First-principles data

crystal; symmetry; case; method; remark; result
slab model of the orthorhombic Pca21 Hf0.5Zr0.5O2 (111) surface (free-standing, 5 cation layers); -; polar axis c, Hf and Zr in alternate planes, with 1 HF taken up on each face per 45 Å² cell; r2SCAN+rVV10; "not checked against measurements; sensitive to the arrangement of H; the k-mesh can miss a band edge"; "χ (bulk CBM, P⁺ surface) 2.58 eV; electron affinity (EA) based on the bulk conduction band edge, on the face with negative polarisation charge 4.08 eV"
O at an interstitial site in amorphous In-Ga-Zn oxide (In:Ga:Zn = 1:2:1 at. ratio); -; -; HSE06 (relaxed in HSE06); "a learned potential made the glass; not checked against measurements, and a related check on crystals missed"; "site-to-site standard deviation of the 0/-2 thermodynamic transition level 0.22 eV; site-to-site standard deviation of the 0/-1 thermodynamic transition level 0.35 eV; site-to-site standard deviation of the -1/-2 thermodynamic transition level 0.27 eV; width (standard deviation) of the distribution over sites of VBM-referenced (0/-2) transition levels 0.27 eV; width (standard deviation) of the distribution over sites of VBM-referenced (0/-1) transition levels 0.38 eV; width (standard deviation) of the distribution over sites of VBM-referenced (-1/-2) transition levels 0.33 eV"
F_O in amorphous In-Ga-Zn-O (In:Ga:Zn = 1:1:2); -; at an O site originally bonded to In at 2.04 Å, Zn at 2.07 Å, Zn at 2.10 Å, In at 2.17 Å; DD-PBE0; "a learned potential made the glass; not checked against measurements; one site in one model"; "energy of reaction of ½F2 with the oxygen vacancy of charge 0 to give a filled site of charge +1 (Fermi level at the bottom of the conduction band, negative if energetically favourable) -3.21 eV; energy of reaction of ½F2 with the oxygen vacancy of charge +2 to give a filled site of charge +1 (Fermi level at the bottom of the conduction band, negative if energetically favourable) -5.38 eV"
tetragonal ZrO2 in P42/nmc with La at 6.25% of the cation sites, compensating O vacancies at 1.56% and non-compensating O vacancies at 3.12% of the O sites; -; stress-free, one quasi-random Zr30La2O61 cell; HSE06; not checked against measurements; calculated band-gap energy (counting any defect levels) 1.83 eV
Ar–Au pair (neutral atoms, isolated); -; lowest electronic state found, relative to the separate atoms; scalar-relativistic LDA; not checked against measurements; "interatomic potential at 0.7 Å 649.6 eV; interatomic potential at 0.8 Å 387.4 eV; interatomic potential at 0.9 Å 236.0 eV; interatomic potential at 1 Å 147.8 eV; interatomic potential at 1.1 Å 94.66 eV; interatomic potential at 1.2 Å 61.39 eV"
gaseous TeCl(OMe)⁻; -; doublet, anion of: chloro(methoxo)tellurium; ωB97X-D3(BJ); -; "stockholder (Hirshfeld) charge on Te -0.05 e; stockholder (Hirshfeld) charge on Cl -0.57 e; methoxy group Hirshfeld charge q(OMe) -0.38 e; Hirshfeld spin on Te 0.82; Hirshfeld spin on Cl 0.05; sum of Hirshfeld atomic spin populations over the methoxo ligand 0.13"
wurtzite-structure Zn0.67Mg0.33O with 2.08% cation-site occupancy by zirconium and 2.08% charge-compensating metal-site vacancies; -; stress-free, one quasi-random Zn30Mg16ZrO48 cell; PBEsol; not checked against measurements; piezoelectric coupling coefficient k_t^2 18.8 %
O at an interstitial site in a-In2O3; -; at a site where it rests at charge 0 as a peroxide ion, with O bonded to In at 2.20 Å, In at 2.49 Å, In at 2.58 Å, In at 2.65 Å, and O bonded to In at 2.21 Å, In at 2.27 Å, In at 2.31 Å; HSE06 (relaxed in HSE06); "a learned potential made the glass; not checked against measurements, and a related check on crystals missed; one site in one model"; effective U of the defect -0.84 eV
gaseous MgS; -; name: magnesium monosulfide; ωB97X-D3(BJ); -; "zero-point energy 0.035 eV; harmonic vibrational frequency 569 1/cm"
gaseous OsO2Cl2; -; name: dichlorodioxoosmium; ωB97X-D3(BJ); -; "Os–O distance (center to ligand) 1.672 Å; Os–Cl distance (center to ligand) 2.237 Å; Cl–Os–Cl valence angle 88 degrees; ∠Cl–Os–O 109 degrees; O–Os–O valence angle 126 degrees"
the reaction HCN* → CH* + N* on Si-terminated NbSi2(10-12); -; -; harmonic transition-state theory on rev-vdW-DF2; "this method missed its lab check on barriers; the surface itself rearranges; the barrier may be far too high, as the path may not begin at the reactant's lowest pose"; log10 of the reverse reaction rate per site in s⁻¹ at unit coverages and 300 °C -1.1
Pt(111) with 0.9 F per nm² on its terrace; -; etch step *PtF + *F → PtF2(g) (the Pt is an adatom, and takes F from the terrace), 1.07 nm² cell; RPBE//r2SCAN+rVV10; "not checked against measurements; its electronic state is in doubt"; reaction energy to the adsorbed product in its lowest form found 0.23 eV
the gas-phase dissociation TaO2I → TaOI + O; -; -; ωB97M-V//ωB97X-D3(BJ); "not checked against measurements; a ground state's spin is unsure"; BDE at 0 K 6.94 eV
V_O near the orthorhombic Hf0.5Zr0.5O2(100)/amorphous SiO2 interface; -; 4.4 Å into the amorphous SiO2 from interface 1, at a site bonded to 2 Si; TASK; "one site in one model; not converged with the cell's size; the same calculation in HSE06 missed its lab check"; U_eff = E(q+1) + E(q−1) − 2E(q) at q = +1 0.16 eV
Si0.5Ge0.5(100) 2×1 with a single F bonded to each dimer atom; -; "etch step (*Si)GeF3 + F2(g) → *SiF + GeF4(g) (F2 breaking the last Ge-Si back bond; once the site has reacted with 2 F2), at a site where one Ge atom starts bonded to F at 1.70, F at 1.74, F at 1.75, Si at 2.38 Å, 1.22 nm² cell"; rev-vdW-DF2//r2SCAN+rVV10; "not checked against measurements; one random arrangement of the alloy"; "adsorption energy E_ads prior to reaction, with negative values for exothermic adsorption -0.08 eV; overall reaction energy, separated reactants to separated products -6.04 eV"
BF3 adsorbed on H-terminated 4H-SiC(0001), with one H on each top Si atom; -; coverage 1.02 per nm², intact; r2SCAN+rVV10; -; "adsorption-induced deformation energy of the surface 0.00 eV; adsorbate preparation energy 0.00 eV; interaction energy of the strained adsorbate and surface in the distortion/interaction analysis -0.18 eV; nonlocal correlation contribution to the adsorption energy (dispersion) -0.12 eV; zero-point energy change upon adsorption (ΔZPE) 0.01 eV; ω_max of the adsorbate (harmonic) 1446 1/cm"
F⁻ + ZnI dissociation channel of isolated ZnFI⁻; -; -; ωB97M-V//ωB97X-D3(BJ); not checked against measurements; energy change on dissociation at 0 K 2.90 eV
amorphous InGaZnO_x (In/Ga/Zn molar ratio 2/1/1); -; "In atom (bonded to 6 O; 3.90 Å from the defect) at an O vacancy holding one H (charge -1; as H on metal; the missing O was bonded to 3 In and 1 Ga; nearest metals In at 1.8 Å, In at 2.4 Å, Ga at 2.6 Å, In at 3.5 Å and In at 3.6 Å)"; r2SCAN; "such values missed their lab check, which had only other elements; a learned potential made the glass; it may ionize in a larger cell; metals trap two of the electrons, and in HSE06 such forms are almost never as stable as charge +1; includes a lasting rearrangement of the glass"; "¹¹⁵In quadrupolar coupling constant C_Q 230 MHz; electric field gradient asymmetry parameter 0.79"
polar orthorhombic HfO2 (space group 29) with cation-site Sr at 3.12% and compensating O vacancies on 1.56% of the O sublattice; -; (001) film at -2% biaxial strain, one quasi-random Hf31SrO63 cell, single domain, axis 1 the long one and 3 along the polarization as counted from fluorite; r2SCAN+rVV10; not checked against measurements; "C44 99 GPa; C55 102 GPa; C66 143 GPa"
the gas-phase reaction Co(MeCp)(cod) + H2 → CoH(cod) + MeCpH; -; cod: 1,5-cyclooctadiene; r2SCAN-D4//PBE0-D3(BJ); "not checked against measurements; the saddle lies below the separated products; the products need a change of spin; oxidative addition wasn't searched"; one-step activation enthalpy at 298 K relative to the separated reactants 209.4 kJ mol⁻¹
alpha-quartz silica; -; V_Si-H_i associate, charge -3, atom: O with 1 H at 1.06 Å and 1 Si at 1.58 Å, 1.1 Å from the defect; HSE06 ΔSCF on r2SCAN geometries; "such values missed their lab check; an unsure alignment"; binding-energy shift of the O 1s photoemission peak from its position in the defect-free material -3.69 eV
hexagonal La2O3; P-3m1; Y on La's site; r2SCAN with HSE06 band edges; -; lowest stable charge state q 0.00 e
O_ad on free-standing puckered single-layer SnS; -; -; r2SCAN+rVV10; "one charge is never the lowest in HSE06 (negative U); an unsure charge correction; such values missed their lab check"; "(+2/+1) charge transition level above the VBM -0.26 eV; (+2/+1) charge transition level below the CBM 2.13 eV; ε(+2/+1) − E_vac -5.21 eV; (−1/−2) charge transition level above the VBM 1.08 eV; (−1/−2) charge transition level below the CBM 0.79 eV; ε(-1/-2) − E_vac -3.87 eV"
gaseous Mo(CH3CH(CH3)O)Cl4; -; -; ωB97M-V//ωB97X-D3(BJ); -; spin multiplicity M of the ground electronic state 2
cubic Si (silicon); No. 227; Si vacancy at the 90° Shockley partial, Burgers vector 1/6⟨112⟩, line along ⟨110⟩, glide plane (111), core structure: glide set, with the double-period reconstruction, one defect per 15.4 Å of line; dielectric-dependent r2SCAN hybrid on r2SCAN geometries; the same calculation in r2SCAN missed its lab check; dislocation binding energy of the defect with charge 0, positive if attractive 2.12 eV
monoclinic hafnium oxide; -; C_O-Mg_Hf associate, charge +2, on the O site with 3 Hf at 2.04 to 2.14 Å, atom: Mg with 6 O at 1.96 to 2.44 Å and 1 C at 2.34 Å, part of the defect; r2SCAN; -; ground-state Bader charge of Mg 1.68 e
BN; F-43m; interstitial F, charge -1, no free-carrier scattering, 1e20 defects/cm³; PBEsol (partly with r2SCAN force constants) + T-matrix and Boltzmann transport; "the same calculation in r2SCAN missed its lab check on dopants that give free carriers; the defect's scattering is probably a little low"; "average rate of phonon scattering by defects at 3 THz 0.56 ns⁻¹; average rate of phonon scattering by defects at 4 THz 1.9 ns⁻¹; average rate of phonon scattering by defects at 6 THz 13 ns⁻¹; average rate of phonon scattering by defects at 8 THz 280 ns⁻¹; average rate of phonon scattering by defects at 12 THz 130 ns⁻¹; average rate of phonon scattering by defects at 16 THz 170 ns⁻¹"
the reaction BH2* → BH* + H* on Ru(0001); -; -; harmonic transition-state theory on rev-vdW-DF2; this method missed its lab check on barriers; "log10 of the rate constant of the forward reaction in s⁻¹ at 200 °C 12.2; log10 of the rate constant of the forward reaction in s⁻¹ at 300 °C 12.5; log10 of the rate constant of the forward reaction in s⁻¹ at 400 °C 12.8; log10 of the reverse reaction rate per site in s⁻¹ at unit coverages and 300 °C 11.4"
CH3C(N)NH adsorbed on Al/Co-terminated CoAl(110); -; -; optB88-vdW//rev-vdW-DF2; the same calculation in rev-vdW-DF2 missed its lab check; formation energy taking CH4(g), NH3(g) and H2(g) as reference states 1.22 eV
In-Zn-O in the amorphous phase (In:Zn at. ratio 1:3); -; "O atom (bonded to 1 In and 3 Zn; 2.68 Å from the defect) at interstitial H (charge -1; as H on metal; nearest metals Zn at 1.6 Å, Zn at 1.7 Å, Zn at 2.6 Å, Zn at 2.6 Å and Zn at 2.8 Å)"; r2SCAN; "such values missed their lab check; a learned potential made the glass; usually not the lowest form at this charge; includes a lasting rearrangement of the glass"; "NQCC C_Q for ¹⁷O 2.59 MHz; electric field gradient asymmetry parameter 0.86"
SiH3CH2CHCH2 adsorbate on CoSi2(111), Si-terminated; -; -; rev-vdW-DF2; this method missed its lab check on binding energies; "ΔG of adsorption at 200 °C and a pressure of 10 Pa, harmonic adsorbate model 0.66 eV; ΔG of adsorption at 300 °C and a pressure of 10 Pa, harmonic adsorbate model 0.94 eV; ΔG of adsorption at 400 °C and a pressure of 10 Pa, harmonic adsorbate model 1.22 eV"
gas-phase reaction Sn(NMe2) → Sn + NMe2; -; -; PBE0-D3(BJ); "not checked against measurements; spin-orbit coupling is treated only roughly"; "BDE at 298 K 226.3 kJ mol⁻¹; reaction entropy at 298 K and 1 bar 123 J/(mol K)"